We ran PBEsol on HSE06 geometries on the N-Ca pair (N_O–Ca_Y) in bixbyite Y₂O₃ (charge +1, spin 1/2, on the Y site with 6 O at a mean 2.28 Å, about C1 symmetry) and found that its net spin on all the Ca atoms is 0.02 electrons, its net spin on all the N atoms is 0.65 electrons, its net spin on all the O atoms is 0.30 electrons and its net spin on all the Y atoms is 0.03 electrons.